Within r2SCAN, 6H-perovskite MgBa₃Sb₂O₉ is found to have a shortest Sb–O distance of 1.93 Å, a shortest Mg–O distance of 2.10 Å and a shortest Ba–O distance of 2.93 Å.